Computed values

We ran PBEsol ΔSCF on r2SCAN geometries on a pair made of Ta on the Zr site and H in an interstitial position in monoclinic zirconium oxide (space group P2_1/c) (charge 0, atom: Ta with 1 H at 1.75 Å and 7 O at 1.96 to 2.31 Å, part of the defect) (remark: such values missed their lab check, which had only other elements; the frozen core may make Ta's shifts 10 to 20% too large) and found that its core-level Ta 4f binding-energy shift (relative to Ta on Zr's site at charge +1) is -0.95 eV.

We ran PBEsol ΔSCF on r2SCAN geometries on a pair made of Sn on the Hf site and Ta on the Hf site in m-hafnium dioxide (charge +1, atom: Ta with 7 O at 1.94 to 2.23 Å, part of the defect) (remark: such values missed their lab check, which had only other elements; the frozen core may make Ta's shifts 10 to 20% too large) and found that its core-level Ta 4f binding-energy shift (relative to Ta on Hf's site at charge +1) is -0.10 eV.